tetragonal AgZn2BSe4 in I-42m by DFT-r2SCAN => shear modulus 30 GPa, Young's modulus 79 GPa
monoclinic CsGaTeS in C2/c by DFT-r2SCAN => shear modulus 9 GPa, Young's modulus 24 GPa
cubic Co3ZnN in Pm-3m by DFT-r2SCAN => shear modulus 110 GPa, Young's modulus 282 GPa
scheelite-type NaReO4 by DFT-r2SCAN => shear modulus 16 GPa, Young's modulus 41 GPa
NaCaLa3Pt5As5 in Cc by DFT-r2SCAN => shear modulus 35 GPa, Young's modulus 93 GPa
CsRbCa2HfNb2O10 in P21/c by DFT-r2SCAN => shear modulus 42 GPa, Young's modulus 104 GPa
SrNd3Al2O7N in Amm2 by DFT-r2SCAN => shear modulus 110 GPa, Young's modulus 275 GPa
trigonal InGa2F9 in P321 by DFT-r2SCAN => shear modulus 36 GPa, Young's modulus 76 GPa
hexagonal RbNbSe2 in P63/mmc by r2SCAN+rVV10 => shear modulus 41 GPa, Young's modulus 102 GPa
trigonal Pt6Cu2Be in P-31m by DFT-r2SCAN => shear modulus 74 GPa, Young's modulus 200 GPa
monoclinic Hf6Zr8N19 in C2/m by DFT-r2SCAN => shear modulus 111 GPa, Young's modulus 280 GPa
orthorhombic ThCu in Cmcm by DFT-r2SCAN => shear modulus 22 GPa, Young's modulus 60 GPa
orthorhombic BaZrOs3PtAl3 in Pmmn by DFT-r2SCAN => shear modulus 41 GPa, Young's modulus 100 GPa
hexagonal Zr3O in P63/mmc by DFT-r2SCAN => shear modulus 38 GPa, Young's modulus 104 GPa
CdSnO2(OH)2 in C2/m by r2SCAN+rVV10 => shear modulus 30 GPa, Young's modulus 82 GPa
monoclinic AlWO4 in C2/m by r2SCAN+U => shear modulus 153 GPa, Young's modulus 385 GPa
rhombohedral Zr3Sb2N2 in R-3m by DFT-r2SCAN => shear modulus 23 GPa, Young's modulus 61 GPa
tetragonal Hf18Te17 in P4mm by r2SCAN+D3 => shear modulus 29 GPa, Young's modulus 72 GPa
Nd3Os4Ge13 in Pm-3n by DFT-r2SCAN => shear modulus 68 GPa, Young's modulus 173 GPa
Ni3Al2Si in P-3m1 by DFT-r2SCAN => shear modulus 78 GPa, Young's modulus 207 GPa
TaWAu in P4/nmm by DFT-PBEsol => shear modulus 75 GPa, Young's modulus 204 GPa
trigonal Ni9RuCu2 in P-3m1 by DFT-r2SCAN => shear modulus 96 GPa, Young's modulus 250 GPa
monoclinic TiB2O5 in P21/c by DFT-r2SCAN => shear modulus 127 GPa, Young's modulus 315 GPa
rhombohedral VPt2N in R3m by DFT-r2SCAN => shear modulus 63 GPa, Young's modulus 175 GPa